Computed values

formula, system, theory, remark, result
Li + I system (two neutral atoms in free space), "lowest electronic state found, relative to the separated-atom limit", scalar-relativistic r2SCAN, not checked against measurements, interaction energy (0.8 Å apart) 88.39 eV; interaction energy (0.9 Å apart) 57.58 eV; interaction energy (1 Å apart) 38.82 eV; interaction energy (1.1 Å apart) 26.75 eV; interaction energy (1.2 Å apart) 18.38 eV; interaction energy (1.3 Å apart) 12.24 eV
Kr + Ir system (two neutral atoms in free space), "lowest electronic state found, relative to the separated-atom limit", scalar-relativistic Hartree-Fock, "not checked against measurements; lacks spin-orbit coupling, which matters here", interaction energy (1.1 Å apart) 147.6 eV; interaction energy (1.2 Å apart) 95.17 eV; interaction energy (1.3 Å apart) 62.32 eV; interaction energy (1.4 Å apart) 41.33 eV; interaction energy (1.5 Å apart) 27.73 eV; interaction energy (1.6 Å apart) 18.82 eV
Cl + Re system (two neutral atoms in free space), "lowest electronic state found, relative to the separated-atom limit", scalar-relativistic LDA, "not checked against measurements; lacks spin-orbit coupling, which matters here", interaction energy (1 Å apart) 127.9 eV; interaction energy (1.1 Å apart) 79.48 eV; interaction energy (1.2 Å apart) 48.90 eV; interaction energy (1.3 Å apart) 29.65 eV; interaction energy (1.4 Å apart) 17.35 eV; interaction energy (1.5 Å apart) 9.313 eV
Co + Ni system (two neutral atoms in free space), "lowest electronic state found, relative to the separated-atom limit", scalar-relativistic MP2, "not checked against measurements; far from CCSD(T), as second order isn't enough", interaction energy (1.2 Å apart) 21.74 eV
an isolated pair of neutral Na and Cu atoms, "lowest electronic state found, relative to the separate atoms", scalar-relativistic r2SCAN, not checked against measurements, interaction energy (1.6 Å apart) 2.377 eV; interaction energy (1.8 Å apart) 0.204 eV; interaction energy (2 Å apart) -0.880 eV; interaction energy (2.2 Å apart) -1.401 eV
Rh + Cs system (two neutral atoms in free space), "lowest electronic state found, relative to the separated-atom limit", scalar-relativistic LDA, not checked against measurements, interaction energy (0.8 Å apart) 671.9 eV; interaction energy (0.9 Å apart) 425.5 eV; interaction energy (1 Å apart) 267.4 eV; interaction energy (1.1 Å apart) 166.8 eV; interaction energy (1.2 Å apart) 103.7 eV; interaction energy (1.3 Å apart) 64.07 eV
Ne + P system (two neutral atoms in free space), "lowest electronic state found, relative to the separated-atom limit", scalar-relativistic CCSD(T), not checked against measurements, interaction energy (0.1 Å apart) 11160.0 eV; interaction energy (0.125 Å apart) 7838.6 eV; interaction energy (0.15 Å apart) 5793.7 eV; interaction energy (0.2 Å apart) 3448.5 eV; interaction energy (0.25 Å apart) 2180.4 eV; interaction energy (0.3 Å apart) 1442.8 eV
Be + Cd system (two neutral atoms in free space), "lowest electronic state found, relative to the separated-atom limit", scalar-relativistic PBE0, not checked against measurements, interaction energy (0.9 Å apart) 60.07 eV; interaction energy (1 Å apart) 38.96 eV; interaction energy (1.1 Å apart) 26.15 eV; interaction energy (1.2 Å apart) 18.05 eV; interaction energy (1.3 Å apart) 12.70 eV; interaction energy (1.4 Å apart) 9.055 eV
an isolated pair of neutral Ga and Cs atoms, "lowest electronic state found, relative to the separate atoms", scalar-relativistic CCSD(T), not checked against measurements, interaction energy (2.8 Å apart) -0.099 eV
Na + V system (two neutral atoms in free space), "lowest electronic state found, relative to the separated-atom limit", scalar-relativistic PBE0, not checked against measurements, interaction energy (0.15 Å apart) 8952.3 eV; interaction energy (0.2 Å apart) 5115.3 eV; interaction energy (0.25 Å apart) 3198.6 eV; interaction energy (0.3 Å apart) 2157.5 eV; interaction energy (0.35 Å apart) 1532.3 eV; interaction energy (0.4 Å apart) 1079.4 eV
an isolated pair of neutral C and Ar atoms, "lowest electronic state found, relative to the separate atoms", scalar-relativistic Hartree-Fock, not checked against measurements, interaction energy (0.8 Å apart) 76.78 eV; interaction energy (0.9 Å apart) 46.53 eV; interaction energy (1 Å apart) 28.56 eV; interaction energy (1.1 Å apart) 17.96 eV; interaction energy (1.2 Å apart) 11.67 eV; interaction energy (1.3 Å apart) 7.880 eV
an isolated pair of neutral Cu and Ba atoms, "lowest electronic state found, relative to the separate atoms", scalar-relativistic CCSD(T), not checked against measurements, interaction energy (1 Å apart) 161.7 eV; interaction energy (1.1 Å apart) 101.1 eV; interaction energy (2 Å apart) 1.574 eV; interaction energy (2.2 Å apart) -0.006 eV; interaction energy (2.4 Å apart) -0.830 eV
Rb + I system (two neutral atoms in free space), "lowest electronic state found, relative to the separated-atom limit", scalar-relativistic PBE0, not checked against measurements, interaction energy (2.2 Å apart) 2.018 eV; interaction energy (2.4 Å apart) -0.831 eV; interaction energy (2.6 Å apart) -2.356 eV
an isolated pair of neutral Cr and Lu atoms, "lowest electronic state found, relative to the separate atoms", scalar-relativistic PBE0, not checked against measurements, interaction energy (1.3 Å apart) 28.21 eV; interaction energy (1.4 Å apart) 17.44 eV; interaction energy (1.5 Å apart) 10.65 eV; interaction energy (1.6 Å apart) 6.394 eV; interaction energy (1.8 Å apart) 2.397 eV; interaction energy (2 Å apart) 1.006 eV
an isolated pair of neutral Sr and Au atoms, "lowest electronic state found, relative to the separate atoms", scalar-relativistic PBE0, not checked against measurements, interaction energy (2.4 Å apart) -1.777 eV
As + La system (two neutral atoms in free space), "lowest electronic state found, relative to the separated-atom limit", scalar-relativistic CCSD(T), not checked against measurements, interaction energy (0.4 Å apart) 5058.4 eV; interaction energy (0.45 Å apart) 3562.4 eV; interaction energy (0.5 Å apart) 2598.8 eV; interaction energy (0.6 Å apart) 1482.8 eV; interaction energy (0.7 Å apart) 889.6 eV; interaction energy (0.8 Å apart) 535.7 eV